Computed values

amorphous In-Ga-Zn oxide (In:Ga:Zn = 1:2:1), O atom (bonded to 1 In and 2 Ga; 3.83 Å from the defect) at an O vacancy (charge +2; the missing O was bonded to 2 Ga and 1 Zn; nearest metals Ga at 1.9 Å, Zn at 2.3 Å, Ga at 2.6 Å, Zn at 3.2 Å and Zn at 3.2 Å) / LAK on r2SCAN geometries (remark: such values missed their lab check; a learned potential made the glass) / ¹⁷O quadrupolar coupling constant C_Q: 4.72 MHz
Ga-Zn-O in the amorphous phase (Ga:Zn at. ratio 5:1), O atom (bonded to 2 Ga and 2 Zn; 3.36 Å from the defect) at interstitial H (charge -1; as a hydroxyl; nearest metals Ga at 2.4 Å, Ga at 2.6 Å, Zn at 2.6 Å, Ga at 2.7 Å and Zn at 2.9 Å) / HSE06 on r2SCAN geometries (remark: such values missed their lab check; a learned potential made the glass; metals trap two of the electrons; includes a lasting rearrangement of the glass; the sign means little, as η is near 1) / ¹⁷O quadrupolar coupling constant C_Q: -3.01 MHz